First-principles data

Sc$_{4}$Co$_{3}$Ag (space group P4/mmm); r²SCAN; largest on-site spin moment (sphere-integrated): 1.27 Bohr magnetons
LaCoGa (space group Pnma); r²SCAN; largest on-site spin moment (sphere-integrated): 1.45 Bohr magnetons; energy of the lowest competing magnetic order relative to the lowest altermagnetic order: -4.4 meV per magnetic atom